AlFe6Si (P4/mmm), germanium at the silicon position, substituted fraction x = 1/4
functional: r²SCAN
substitution energy: 0.56 eV

NiPt2Ti3Ge3 (Imm2), aluminum at the germanium position (next to 2 Ni, 2 Pt and 6 Ti), substituted fraction x = 1/12
functional: r²SCAN+rVV10+SOC
remark: doubtful: it includes the strain energy of another functional's geometry
substitution energy: 0.75 eV

GaAg3Mg4 (P4/mmm), indium at the magnesium position (8-fold site), substituted fraction x = 1/16
functional: GGA-PBEsol
remark: doubtful
substitution energy: 0.41 eV

L12 Ni3Sn (Pm-3m), Zr substituting for Ni, 1 in 24
functional: GGA-PBEsol
substitution energy: 0.27 eV

GaFe4Sc (F-43m), niobium at the scandium position, substituted fraction x = 1/4
functional: HSE
remark: doubtful: it includes the strain energy of another functional's geometry
substitution energy: 0.90 eV

IrFeHf2 (Fm-3m), manganese at the iron position, substituted fraction x = 1/8
functional: GGA-PBEsol
substitution energy: 0.11 eV

AlInCo2Ir2Hf2 (P-4m2), rhodium at the cobalt position, substituted fraction x = 1/8
functional: PET-OMat-S (machine-learned potential)
substitution energy: -0.91 eV

Sn2SrBaSe4 (P2/m), iodine at the selenium position (next to 1 Ba, 3 Sn and 2 Sr), substituted fraction x = 1/16
functional: HSE
remark: doubtful: it includes the strain energy of another functional's geometry
substitution energy: 1.14 eV